HSE06 on r²SCAN geometries predicts that an O atom (neighbours Ga at 1.97 Å (which has 4 O), Ga at 1.99 Å (4 O), Ga at 2.02 Å (4 O), Zn at 2.20 Å (5 O); 2.43 Å from the defect) at an O vacancy (charge +2; the missing O was bonded to 1 Ga and 2 Zn; nearest metals Zn at 1.9 Å, Ga at 2.1 Å, Zn at 2.6 Å, Zn at 2.8 Å and Zn at 3.3 Å) in amorphous InGaZnO4 (remark: such values missed their lab check; a learned potential made the glass; the sign means little, as η is near 1) has a quadrupole coupling C_Q of ¹⁷O of -3.23 MHz and a field-gradient asymmetry η of 0.96.